## tetragonal CrAgAl2 [#123]
r²SCAN results
average atomic basin volume of chromium from Bader analysis: 15.6 Å³
average atomic basin volume of silver from Bader analysis: 20.5 Å³
average atomic basin volume of aluminum from Bader analysis: 12.1 Å³

## monoclinic C2H12CuN8O8 [#15]
r²SCAN+rVV10 shifted to the HSE06 gap results
long-wavelength refractive index: 1.79
high-frequency dielectric constant ε∞: 3.20
n(589 nm): 1.86
optical birefringence (λ → ∞): 0.148
Δn at 589 nm: 0.164
Abbe number: 13